DFT results

Task: estimate the HISS result for IrWO4 [I41md] (remark: doubtful).
Answer: theoretical bandgap energy 1.9 eV